First-principles data

r²SCAN+rVV10//rev-vdW-DF2 predicts that the reaction MoO2Br2* → MoO2Br* + Br* on Si-terminated Mo3Si(110) precovered with 11.8 O per nm² (1.35 nm² cell) (remark: the same calculation in rev-vdW-DF2 missed its lab check on clean surfaces' barriers; the layer has a lower arrangement that the search missed; the saddle has no imaginary mode on a rigid slab; the surface itself rearranges; the layer rearranges into a higher form than its reference, and a lower one may exist; any barrier to entering the layer is left out) has an energy of the transition state relative to the gas-phase reactant of -2.43 eV.
DFT-HSE06 predicts that near-interfacial interstitial C in a stack of nitrided SiO₂ on the polar faces of 4H-SiC (1.8 Å into the amorphous SiO2 from interface 1, the Si face, (0001), of 4H-SiC against nitrided SiO2, bonded to 1 C + 1 H at charge +2, bonded to 1 C + 2 Si at charge -2, Fermi level at the VBM of 4H-SiC, against graphite) (remark: one site in one model; its rebonding leaves an atom further out short of a bond; the defect moves or rebonds away from this site; not converged with the cell's size; not checked against measurements) has a formation energy (charge +2) of -0.89 eV.
DFT-HSE06 predicts that vacancy-assisted diffusion of substitutional chlorine on oxygen sites in theta-alumina (path: the lowest for long-range travel along one line, charge +1) (remark: a rival form or path lies close; not checked against measurements) has a lowest principal value of the saddle's elastic dipole less the ground state's orientation average (positive if it expands the crystal) of -9.6 eV, a middle principal value of the saddle's elastic dipole less the ground state's orientation average (positive if it expands the crystal) of 8.1 eV and a highest principal value of the saddle's elastic dipole less the ground state's orientation average (positive if it expands the crystal) of 13.4 eV.
r²SCAN+rVV10 gives the band of the antisymmetric C-H stretch of CH3 bonded to N (the lower in wavenumber of 2 such; 9 modes per cell) at the reacting site after the step O-H* + Hf(NMe2)4 → O-Hf(NMe2)3* + HNMe2 on β-Si3N4(0001) with 6.0 OH and 6.0 NH per nm² (1.5 nm² cell) (remark: the product may have lower forms) a mean length of the stretching bonds of 1.099 Å and a Cartesian force constant between the bond's two atoms (along the bond) of 27.9 eV/Å².